Computed values

| formula | space group | system | functional | surface formation energy [J/m2] |
|---|---|---|---|---|
| CaFeGaO4(010) surface | Cmcm | terminated by a half layer of O, with FeGa beneath | r²SCAN+U | 0.71 |
| double perovskite Sr2MnMoO6(10-1) surface | P2_1/c | O-terminated, with O and O beneath | r²SCAN+U | 1.17 |
| La3P2Te | P-3m1 | (10-10) surface, ending in La (out of LaP) over P (out of LaP) and LaTe | r²SCAN+rVV10 | 1.33 |
| TiMoC2(10-14) surface | R-3m | TiMoC2-terminated, with TiMoC2 beneath | DFT-r2SCAN | 1.43 |